Computed values

Crystal & Space group & Case & Theory & Remark & Result & expt. \\
\hline
molybdenum trioxide-II & - & cobalt dopant on a molybdenum site (CoMo), 1-in-8 replacement & HISS & - & calculated largest energy gap near the Fermi level 3.034 eV; calculated energy separation between the highest filled and lowest empty states 3.034 eV; total spin moment m$_{s}$ of the cell 3 μB; maximum site-projected spin moment 1.204 μB & undoped MoO3 (Pnma): optical gap 3.05 eV (approximate) \\
Mn2FeSn & F-43m & - & DFT-PBEsol & doubtful & elastic modulus C$_{12}$ 126.1 GPa; elastic modulus C$_{44}$ 127.4 GPa; maximum site-projected spin moment 2.835 μB; Poisson's ratio (Hill) 0.273; polycrystalline longitudinal elastic wave velocity v$_{l}$ 5.407 km s⁻¹; speed of sound (shear waves, polycrystal) 3.020 km s⁻¹ & - \\
(010) NiLa$_{2}$Sb surface & No. 62 & t$_{film}$ = 11.2 Å & hybrid DFT (HSE06) & - & calculated energy gap 0.00 eV & - \\
TiZrSe$_{3}$Te & No. 6 & neutral tellurium on the titanium site (TeTi) (next to 6 Se), 24 atoms per supercell, pure elements as reference & PET-MAD-S 1.6 (machine-learned potential) & doubtful: it includes the strain energy of another functional's geometry & formation enthalpy 4.37 eV & - \\
(110) SnIn surface & No. 141 & t$_{film}$ = 6.9 Å & DFT (r2SCAN) & - & WF 4.13 eV & - \\
(10$\bar{1}$0) Ga$_{5}$IrSc$_{3}$ surface & No. 189 & t$_{film}$ = 22.8 Å & hybrid DFT (HSE06) & doubtful: it includes the strain energy of another functional's geometry & surface energy γ 1.65 J/m2 & - \\
(001) Au$_{6}$Pd$_{2}$Hf surface & No. 12 & t$_{film}$ = 12.3 Å & hybrid DFT (HSE06) & - & calculated energy gap 0.00 eV & - \\
Pb2SSe & - & sheet & DFT (LDA) & - & calculated energy gap 1.36 eV & - \\
InGa4AlSb6 & Cm & (010) surface, 13.1 Å film & DFT-PBEsol & - & calculated E$_{g}$^dir 1.032 eV & - \\
NiTi$_{6}$As$_{2}$ & - & (10$\bar{1}$0) slab, film thickness ~12 Å, plane indexed on the ordered lattice & DFT-PBEsol & - & WF 3.85 eV & - \\
Ru$_{3}$Ta$_{2}$ & No. 139 & - & DFT (r2SCAN) & - & atomic volume 15.7 Å³/atom & - \\
CrNi6Sn & P4/mmm & - & PBEsol+DMFT & - & maximum PM-phase persistent d-shell moment 2.483 μB; maximum equal-time d-shell moment 3.057 μB & - \\
InSb-IV & Cmcm & Cu substituting for In (site 2 of 2), 1 in 12 & HISS & - & N(E) within ~0.4 eV of E$_{F}$ 0.290 states/eV per atom & - \\
gamma-Nb4N3 & I4/mmm & Mg substituting for Nb (5-fold site), 5% Mg & r²SCAN+D3(BJ) & - & N(E) within ~0.4 eV of E$_{F}$ 0.382 states/eV per atom & - \\
Ta$_{4}$Te$_{3}$S$_{5}$ & No. 6 & - & r²SCAN+D3(BJ) & doubtful: it includes the strain energy of another functional's geometry & mixing enthalpy with respect to R3m TaS$_{2}$ and R3m TaTe$_{2}$ 8.014 meV atom⁻¹ & - \\
AuLaS$_{2}$ & No. 58 & nitrogen dopant on a sulfur site (NS), 1-in-16 replacement & WC & doubtful: it includes the strain energy of another functional's geometry & substitutional energy 2.43 eV & - \\